{"compound": "Ce3Ga", "space_group": "Pm-3m", "method": "r2SCAN meta-GGA", "highest magnetic moment on any atom [Bohr magnetons]": 1.12, "magnetization [T]": 0.45, "absolute DOS spin polarization at E_F [%]": 57, "min(E_non-FM) − E_FM [meV per magnetic atom]": 37}
{"compound": "cesium lithium gallium phosphide Cs₂LiGaP₂", "space_group": "Ibam, #72", "method": "DD-r2SCANH with spin-orbit coupling", "computed band gap E_g [eV]": 2.4}
{"compound": "BaRu2O6", "space_group": "F222", "method": "r2SCAN+rVV10", "mass density [g cm⁻³]": 5.94, "decomposition energy ΔE_d (compound minus competing phases) [meV per atom]": 52, "energy of cohesion [eV atom⁻¹]": 5.27}
{"compound": "rubidium niobate (RbNbO₃)", "space_group": "P4/mbm, #127", "method": "r2SCAN+rVV10", "mass density [g cm⁻³]": 5.56, "energy of cohesion [eV atom⁻¹]": 5.99}
{"compound": "Be2HBO3F2", "space_group": "P1", "method": "HSE06 hybrid DFT", "enthalpy of formation [eV atom⁻¹]": -2.6}
{"compound": "Br1 Ga1 S1", "space_group": "Pca2₁, #29", "method": "DFT (PBE)", "atomic volume [Å³/atom]": 31}
{"compound": "lithium barium oxide Li₂BaO₂", "space_group": "Pnma, #62", "method": "r2SCAN meta-GGA", "net magnetic moment μ [μ_B/atom]": 0.0}
{"compound": "vanadium oxide V₃O", "space_group": "C2/m, #12", "system": "element: O", "method": "PET-MAD, harmonic (on a structure that the potential relaxed and DFT didn't)", "minimum optical mode frequency at Γ from a machine-learning force field (MLFF, imaginary modes negative) [cm^-1]": 136, "highest zone-centre mode wavenumber from an ML force field neglecting LO/TO splitting [cm^-1]": 525, "minimum phonon frequency over cell-doubling q-points with a machine-learned interatomic potential (negative values denote imaginary frequencies) [cm^-1]": 65, "most negative phonon frequency (MLIP, 0 if no imaginary modes) [cm^-1]": 0, "maximum phonon frequency (machine-learning potential) [cm^-1]": 562, "first moment of the normalised phonon DOS from a machine-learned potential [cm^-1]": 295}
{"compound": "Cr-Be compound Cr₆Be₇", "space_group": "R-3m, #166", "method": "DFT (PBE)", "atomic volume [Å³/atom]": 9}
{"compound": "iron rhodium nitride Fe₆Rh₂N", "space_group": "I4/mmm, #139", "system": "double counting: fixed, kelvin: 600", "method": "PBEsol+DMFT at 600 K with a fixed double counting, paramagnetic", "DMFT bandgap E_g in the PM phase [eV]": 0.0, "largest long-time local moment (z component, paramagnetic DMFT) [Bohr magnetons]": 2.6, "highest DMFT-calculated instantaneous local moment along the quantization axis [Bohr magnetons]": 2.84}
{"compound": "Mn3Cd3As2Te3", "space_group": "Imm2", "method": "r2SCAN+rVV10", "mass density [g cm⁻³]": 5.58, "decomposition energy ΔE_d (compound minus competing phases) [meV per atom]": 54, "energy of cohesion [eV atom⁻¹]": 2.96}
{"compound": "Cr3Ir3SiP2", "space_group": "Amm2", "method": "DFT (PBE)", "min(E_non-FM) − E_FM [meV per magnetic atom]": -195}